Task: estimate the optB88-vdW on rev-vdW-DF2 geometries result for an ordered monolayer of the silanetriol C11H26O4Si (O-H* + R-Si(OH)3 → O-Si(OH)2R* + H2O, R = 11-hydroxyundecyl) on 4H-SiC(0001):OH, with a 1:1 ratio of OH to top-layer Si atoms (3.49 molecules per nm², 2 per cell) (remark: this kind of calculation missed its lab check; on the hexagonally stacked one of this polytype's two terraces; such changes were mostly too negative; the silanes aren't cross-linked; the uncoated slab has two close forms, which differ in work function).
Answer: coating-induced work function change Δφ from the vacuum level shift under flat-band conditions 1.36 eV

Q: What does harmonic transition-state theory on rev-vdW-DF2 give for Al(CH3)3F* → Al(CH3)2F* + CH3* on D0₂₃ ZrAl3(110) (Al-terminated) (remark: this method missed its lab check on barriers; no saddle was found on the path)?
A: The decadic logarithm of the forward rate coefficient in s⁻¹ at 200 °C is 10.3, the decadic logarithm of the forward rate coefficient in s⁻¹ at 300 °C is 10.9, the decadic logarithm of the forward rate coefficient in s⁻¹ at 400 °C is 11.3 and the 300 °C reverse rate constant per site at unit coverages, log10(k/s⁻¹) is 6.7.

Task: estimate the DFT (r2SCAN) result for an In atom (bonded to 6 O; 3.56 Å from the defect) at interstitial H (charge -1; as a hydroxyl; nearest metals In at 2.4 Å, In at 2.6 Å, In at 2.8 Å, In at 2.8 Å and In at 3.5 Å) in amorphous In-Ga oxide (In:Ga = 3:1) (remark: not checked against measurements; a learned potential made the glass; it may ionize in a larger cell; metals trap two of the electrons, and in HSE06 such forms are almost never as stable as charge +1; includes a lasting rearrangement of the glass; without the cell's charged background, about 0.2 eV higher per unit of positive charge; with the core hole its sign may differ).
Answer: In 1s binding energy shift without final-state effects, relative to the In average in the defect-free film -0.26 eV and In 1s binding energy shift without final-state effects, relative to the same atom in the absence of the defect -0.14 eV

Q: What does DFT-PBEsol give for Li migration by the vacancy mechanism in CaF2 [Fm-3m] (path: the lowest for long-range travel, on Ca's site, paired with a vacancy of Ca, charge -3) (remark: the pair may not be bound; not checked against measurements)?
A: The migration barrier E_m is 1.63 eV, the ΔV_m (> 0 if the migration barrier rises under compression) is 8.1 Å^3, the lowest slope of migration energy vs. tensile biaxial strain in the (001) plane among hop orientations is -149 meV/%, the highest slope of migration energy vs. tensile biaxial strain in the (001) plane among hop orientations is 38 meV/%, the smallest signed change in migration barrier per unit tensile strain over all orientations, uniaxial stress along [110] is -61 meV/% and the (∂E_m/∂ε)_max over orientations, uniaxial stress along [110], tension positive is 55 meV/%.

Q: What does rev-vdW-DF2 give for the band of the antisymmetric C-H stretch of CH3 bonded to N (the highest in wavenumber of 3 such; 2 modes per cell) at the reacting site after the step Hf(NMe2)4 → Hf(NMe2)3* + NMe2* on bare GaN(10-10) surface (1.0 nm² cell) (remark: not checked against measurements; the product may have lower forms)?
A: The IR band intensity per simulation cell (electric field along the surface normal) is 0.2 km/mol.

Task: estimate the HSE06 on r²SCAN geometries result for a Zn atom (bonded to 5 O; 3.57 Å from the defect) at interstitial H (charge -1; as H on metal; nearest metals Zn at 1.8 Å, Zn at 1.8 Å, Zn at 2.5 Å, Zn at 2.7 Å and In at 3.0 Å) in a-In–Ga–Zn–O with cation ratio In:Ga:Zn = 1:1:2 (remark: such values missed their lab check; a learned potential made the glass; usually not the lowest form at this charge).
Answer: ⁶⁷Zn quadrupolar coupling constant C_Q -23.4 MHz

Q: What does HSE06 on r²SCAN geometries give for a Ga atom (bonded to 4 O; 3.34 Å from the defect) at an O vacancy (charge 0; the missing O was bonded to 3 Ga; nearest metals Ga at 1.4 Å, Ga at 2.2 Å, Ga at 2.8 Å, Zn at 3.3 Å and Ga at 3.3 Å) in a-GaZnO (Ga:Zn = 2:1) (remark: such values missed their lab check; a learned potential made the glass)?
A: The ⁷¹Ga C_Q is -19.2 MHz.

Task: estimate the DFT (r2SCAN) result for a Ge vacancy near the interface of HfO2 on Ge(001) (4.7 Å into the Ge from interface 1, the upper (001) face of Ge against HfO2, at a site bonded to 4 Ge) (remark: one site in one model; the same calculation in HSE06 missed its lab check).
Answer: U_eff (q = +1) 0.09 eV

Q: What does ωB97X-D3(BJ) give for the reactant complex of the gas-phase oxidative addition MoCp2 + N2H4 → Mo(NH2)2Cp2 (triplet)?
A: The scissile N–N bond distance is 1.43 angstrom, the Mayer bond index of the scissile N–N bond is 1.10, the Mo–N bond length (shorter bond formed by the reaction) is 3.92 angstrom, the Mayer bond order (MBO) of the shorter Mo–N bond made in the reaction is 0.00, the Mo-N distance, longer of the reaction's new bonds is 3.94 angstrom and the Mayer bond order (MBO) of the longer Mo–N bond made in the reaction is 0.00.

Task: estimate the DFT (r2SCAN) result for a substitutional Pd impurity at the Ni site in cubic nickel disilicide [Fm-3m, cubic] (remark: not checked against measurements).
Answer: heat of solution of palladium (references: bulk Pd and bulk Ni) 0.86 eV

Task: estimate the DFT (r2SCAN) result for the V_Al–S complex in cubic rhodium aluminide [Pm-3m, cubic] (remark: not checked against measurements; the small cell strains the interstitial, raising its energy).
Answer: log10 of the vacancy concentration per host atom required to trap 50% of the S at 100 °C -47.7, log10 of the vacancy concentration per host atom required to trap 50% of the S at 400 °C -26.8 and log10 of the vacancy concentration per host atom required to trap 50% of the S at 800 °C -17.1

Task: estimate the r²SCAN+rVV10 result for SiH3(NMe2) adsorbed on bare tetragonal SrTiO3(001), SrO-ended (coverage 0.83 per nm², intact) (remark: the real surface's reconstruction is left out).
Answer: adsorption-induced deformation energy of the surface 0.49 eV, distortion energy of the adsorbate, E_dist,ads 2.49 eV, interaction energy of the deformed adsorbate and surface -5.10 eV and dispersion component of the adsorption energy from the nonlocal correlation functional -0.35 eV